First-principles data

crystal, space group, theory, result
FeIn₃, "P4₂/mnm, No. 136", LDA, theoretical direct band gap 0.359 eV
SrGaBS4, P4/nbm, r²SCAN+D3(BJ)-ATM+SOC, mean atomic volume 22.3 Å^3/atom
Pt2Te, P63/mmc, r2SCAN, "DOS within ~0.2 eV of EF 0.470 states/eV per atom; direction-averaged Drude plasma frequency 6.212 eV; intraband plasma energy for polarisation parallel to the basal plane 5.694 eV; bare c-axis plasma frequency ωp,c 7.135 eV; (ρλ)_avg over directions 10.45 10⁻¹⁶ Ω m²; ab-plane ρ × λ 12.47 10⁻¹⁶ Ω m²"
K2TeBr4, I4/mmm, rSCAN, theoretical direct band gap 2.031 eV